Calculated properties

- quartz (silica) (P3221, #154), F–P complex (F_O–P_Si), charge 0, atom: O with 1 P at 1.60 Å and 1 Si at 1.61 Å, 1.5 Å from the defect: PBEsol ΔSCF on r²SCAN geometries (remark: such values missed their lab check) O 1s binding energy shift with respect to the pristine bulk -0.10 eV
- Ge dangling bond (backed by three Si) with added H near the interface of SiO2 on relaxed Si0.75Ge0.25(001), 0.6 Å into the Si0.75Ge0.25 from interface 2: HISS (remark: one site in one model; a lower structure may be missing; the same calculation in HSE06 missed its lab check) H binding energy at fixed charge state q = 0 (free-atom reference, positive = bound) 3.22 eV, binding energy (BE) relative to gas-phase atomic H (E_F − E_VBM = 0 in Si0.75Ge0.25, positive means bound) 3.22 eV, hydrogen binding energy referenced to the isolated atom (Fermi energy at the center of the Si0.75Ge0.25 bandgap, positive if favorable) 3.22 eV, H removal energy referenced to the free atom at E_F = E_v + E_g of Si0.75Ge0.25 (positive if bound) 2.98 eV
- Cl_O in low-density a-InGaZnO4 (5.53 g/cm³), at an O site originally bonded to Ga at 1.85 Å, Zn at 1.93 Å, In at 2.14 Å, Fermi level at the conduction band minimum, against ½Cl2 and ½O2: DD-PBE0 (remark: a learned potential made the glass; not checked against measurements; one site in one model; the ion has left its site, so it's more like an interstitial near a neutral vacancy; includes a lasting rearrangement of the glass) formation energy in charge state -1 1.24 eV
- LaPd5 (P6/mmm), r2SCAN structure: r²SCAN+SOC areal ballistic conductance for transport normal to the (0001) plane 0.725 ×10¹⁵ S/m², areal ballistic conductance for transport normal to the (10-10) plane 0.482 ×10¹⁵ S/m², areal ballistic conductance for transport normal to the (11-20) plane 0.491 ×10¹⁵ S/m², areal ballistic conductance for transport normal to the (10-11) plane 0.683 ×10¹⁵ S/m²